crystal; space group; method; result; expt.
Mn3Co3S8; No. 166; DFT (r2SCAN); net moment 0.3 μB/atom; -
SnIn4Mg3; No. 12; DFT (r2SCAN); "electrons per atom (filled shells, In 5s) 1.4; band centre from the Fermi level (filled shells, In 5s) -5.02 eV; electrons per atom (filled shells, In 5p) 2.3; band centre from the Fermi level (filled shells, In 5p) -3.37 eV; electrons per atom (filled shells, Sn 5s) 1.7; band centre from the Fermi level (filled shells, Sn 5s) -7.11 eV"; -
α-uranium oxytetrafluoride; -; DFT (r2SCAN); energy of formation -3.5 eV/atom; UOF4 (phase not stated): formation enthalpy -1924.6 kJ/mol (298.15 K)
Hf2IrAu3; P4mm; DFT (r2SCAN); "elastic constant (C11) 206 GPa; elastic constant (C12) 198 GPa; elastic constant (C13) 135 GPa; elastic constant (C33) 323 GPa; elastic constant (C44) 74.0 GPa; elastic constant (C66) 124 GPa"; -